{"formula": "Ta2N (ditantalum nitride)", "sg": "P-3m1", "case": "randomly distributed substitutional Si on Ta sites, 9% of Ta sites, equivalent to 6.1 per 100 total lattice sites", "xc": "r2SCAN on PBEsol geometries", "remark": "many defects may have changed form on relaxing; a cell changed shape, which a film might not allow", "rough share of the projected density of states at the Fermi level (on Ta) [%]": 91, "rough share of the projected density of states at the Fermi level (on N) [%]": 7, "rough share of the projected density of states at the Fermi level (on Si) [%]": 2}